Formula & Space group & System & Functional & Remark & Average strain perpendicular to the loading direction [%] \\
\hline
high quartz (SiO$_{2}$) & - & -1.5% [0001] uniaxial strain & PBE & - & 0.614 \\
sulvanite-type Cu3TaSe4 & P-43m & -1% uniaxial strain along [111] & PBE & doubtful & 0.412 \\
ZnHgSeTe & R3m, no. 160 & -1% [11$\bar{2}$0] uniaxial strain & PBE & - & 0.312 \\
glaserite-type Cr$_{2}$NaK$_{3}$O$_{8}$ & - & -3% [0001] uniaxial strain & PBE & - & 0.602 \\